With DFT-PBEsol, we obtain for MoCu2Al (F-43m) (on the lattice of NiCu2Al) a density of states within about 0.2 eV of the Fermi level of 1.011 states/eV per atom, a mean Fermi velocity of 2.243 10⁵ m/s and a spin polarisation near the Fermi level of 4.83 %. With r2SCAN+rVV10, we obtain for TaHfS3Te (P3m1, no. 156) (under an applied pressure of 0.5 GPa) a density of states within about 0.2 eV of the Fermi level of 0.493 states/eV per atom. With DFT-PBEsol, we obtain for AuCuSn8 (C222, no. 21) (remark: doubtful) a density of states within about 0.2 eV of the Fermi level of 0.458 states/eV per atom. Calculations on CoPt3Ni2 (C2/m, no. 12) (under biaxial strain of -1.5% in the (001) plane) with DFT-PBEsol yield a density of states within about 0.2 eV of the Fermi level of 1.231 states/eV per atom, a spin polarisation near the Fermi level of -60.42 %, a largest spin moment on one atom of 1.902 μB, an energy relative to the unstrained cell of 7.566 meV/atom and a mean in-plane stress, positive in tension of -6.286 GPa. Calculations on MoP (P-6m2, no. 187) (under biaxial strain of -2.4% in the (0001) plane) with DFT-r2SCAN yield a density of states within about 0.2 eV of the Fermi level of 0.335 states/eV per atom, a mean Fermi velocity of 6.968 10⁵ m/s, an energy relative to the unstrained cell of 21.71 meV/atom and a mean in-plane stress, positive in tension of -10.31 GPa. With PW91, we obtain for HfNb (R-3m, no. 166) a density of states within about 0.2 eV of the Fermi level of 1.490 states/eV per atom and a mean Fermi velocity of 4.727 10⁵ m/s. Calculations on ordered Hf0.75Zr0.25N (Pm-3m, no. 221) with WC yield a density of states within about 0.2 eV of the Fermi level of 0.320 states/eV per atom. Calculations on ZrMnAuIn (P4mm, no. 99) (under biaxial strain of +3% in the (110) plane, other dimensions fixed) with DFT-PBE yield a density of states within about 0.2 eV of the Fermi level of 0.789 states/eV per atom, a mean Fermi velocity of 3.394 10⁵ m/s, a spin polarisation near the Fermi level of -47.77 %, a largest spin moment on one atom of 3.373 μB and a mean in-plane stress, positive in tension of 5.137 GPa. Calculations on L10 NiCu (P4/mmm) with DFT-r2SCAN (remark: doubtful) yield a density of states within about 0.2 eV of the Fermi level of 1.044 states/eV per atom. Calculations on MnFePd3Ni3 (Pmm2, no. 25) (under uniaxial strain of +2.4% in the [001] direction) with DFT-PBEsol yield a density of states within about 0.2 eV of the Fermi level of 0.721 states/eV per atom, a spin polarisation near the Fermi level of -38.66 %, a largest spin moment on one atom of 3.602 μB, an energy relative to the unstrained cell of 3.234 meV/atom and a uniaxial stress, positive in tension of 3.619 GPa. Calculations on MgSnAs2 (R3m) with PBE+D3(BJ) (remark: doubtful) yield a density of states within about 0.2 eV of the Fermi level of 0.057 states/eV per atom. With DFT-PBE, we obtain for IrPd2NiGe2 (P-4m2, no. 115) (under uniaxial strain of +2.4% in the [100] direction) a density of states within about 0.2 eV of the Fermi level of 0.384 states/eV per atom, an energy relative to the unstrained cell of 2.437 meV/atom and a uniaxial stress, positive in tension of 2.417 GPa.